| formula | space group | system | method | remark | indium-115 isotropic HFC constant [MHz] | b(¹¹⁵In) (A∥ = a + 2b) [MHz] |
|---|---|---|---|---|---|---|
| cubic In₂O₃ | - | In-site Ru, charge +1, spin 1, on the In site with 6 O at a mean 2.18 Å, about Ci symmetry, nucleus: In with 6 O at 2.12 to 2.22 Å, 3.83 Å from the atom with the most spin, mean of 2 alike | DD-PBE0 on HSE06 geometries | the isotropic part lacks core polarization | 3.93 | 0.41 |
| zincblende InP | - | complex of a missing P atom and P-site S, charge +1, spin 1/2, about C1 symmetry, nucleus: In with 2 P at 2.63 to 2.71 Å and 2 In at 3.22 to 3.23 Å, 3.22 Å from the atom with the most spin | HSE06 | this charge is never the stable one; the isotropic part lacks core polarization | -310 | 62.4 |
| GaInO₄Zn | #10 | Ga-site Mn, Ga and Zn ordered in rows, charge -1, spin 5/2, about Cs symmetry, nucleus: In with 6 O at 2.17 to 2.23 Å, 3.66 Å from the atom with the most spin | PBEsol on HSE06 geometries | the isotropic part lacks core polarization | 16.7 | 0.47 |